When Ba2CrRuO6 in R-3m is calculated with r2SCAN, the largest local moment is 2.06 Bohr magnetons, the saturation magnetization is 0.00 T and the min(E_non-FM) − EFM is -286 meV per magnetic atom.
We ran r2SCAN on TiTaC2 in R-3m and found that its shear modulus is 223.1 GPa and its tensile modulus is 536 GPa.
When BaSrCrRuO6 in P63mc is calculated with r2SCAN, the largest local moment is 2.05 Bohr magnetons, the saturation magnetization is 0.00 T and the min(E_non-FM) − EFM is -373.7 meV per magnetic atom.
When the Hf2IrCu (211) surface in Fm-3m is calculated with r2SCAN, the electron work function is 3.73 eV.
We ran r2SCAN on Sc4ZrN2 in R-3m and found that its density is 4.07 g/cm^3, its formation energy with respect to competing phases is 75 meV atom⁻¹, its energy of cohesion is 5.67 eV/atom and its N(EF) is 0.44 per eV per atom.
When LiInTe2 in Pna2_1 is calculated with r2SCAN+rVV10, the shear modulus is 11 GPa and the tensile modulus is 30 GPa.
We ran r2SCAN on Ti15CrAl16 in P4/mmm and found that its density is 3.89 g/cm^3, its energy of cohesion is 4.52 eV/atom and its N(EF) is 0.581 per eV per atom.
We ran r2SCAN+U on Co3AuO6 in P-1 and found that its mean atomic volume is 10.6 A^3/atom.
We ran r2SCAN+rVV10 on the (001) surface of MnNBr in Pmmn and found that its electron work function is 5.68 eV.
When V6ZnSn in P4/mmm is calculated with r2SCAN, the mean atomic volume is 14.8 A^3/atom.
When the CoCuGa2 (110) surface in Fm-3m is calculated with r2SCAN, the electron work function is 4.68 eV.
We ran r2SCAN+rVV10 on CoRhZrTe6 in Pm and found that its heat of formation is -0.51 eV/atom.
When MnFeIn2O6 in Pnma is calculated with r2SCAN+U+rVV10, the heat of formation is -1.91 eV/atom.
When Mn2Co4B3 in Pmma (double counting: fixed, bands: r2scan, kelvin: 600) is calculated with r2SCAN+DMFT at 600 K with a fixed double counting, the share of the density of states projected onto magnetic ions at the poorer gap edge in dynamical mean-field theory (0 if there is no gap or a wide band sets it) is 0.00 %.
When CsBeVS3 in R3m is calculated with r2SCAN (remark: the magnetic order is undecided), the largest local moment is 1.79 Bohr magnetons, the saturation magnetization is 0.19 T and the magnitude of the spin polarization at the Fermi level is 100 %.
When Ga3MoO6 in P-3m1 is calculated with r2SCAN+rVV10, the net magnetic moment μ is 0.00 μB per atom.
We ran r2SCAN on MnHf2TaN5 in P-1 and found that its density is 9.70 g/cm^3, its formation energy with respect to competing phases is 33 meV atom⁻¹ and its energy of cohesion is 6.74 eV/atom.
When MgMn2Te3 in I-4m2 is calculated with r2SCAN+rVV10, the largest local moment is 4.35 Bohr magnetons, the saturation magnetization is 0.00 T and the min(E_non-FM) − EFM is -82 meV per magnetic atom.
When Cu3Fe3Sc5CrO15 in P31m is calculated with r2SCAN+U, the shear modulus is 52 GPa and the tensile modulus is 142 GPa.
We ran r2SCAN on L21 Mn2TiSi and found that its density is 6.49 g/cm^3, its formation energy with respect to competing phases is 90 meV atom⁻¹, its energy of cohesion is 4.36 eV/atom and its N(EF) is 0.64 per eV per atom.
We ran r2SCAN+rVV10 on MoAu3P2 in P21/m and found that its heat of formation is -0.24 eV/atom.
We ran r2SCAN+rVV10 on ZnGeSb2 in P2_1/m and found that its mean atomic volume is 28.2 A^3/atom.
We ran HSE06 fit to orders, Monte Carlo on LaNdMn2As2Te2 in Pmm2 (transition: Curie) and found that its Curie temperature TC from exchange parameters fitted to HSE06 energies of magnetic configurations is 269 K.
We ran r2SCAN on Ca3Zn2S5 in P3m1 and found that its density is 3.09 g/cm^3, its formation energy with respect to competing phases is 117 meV atom⁻¹ and its energy of cohesion is 4.14 eV/atom.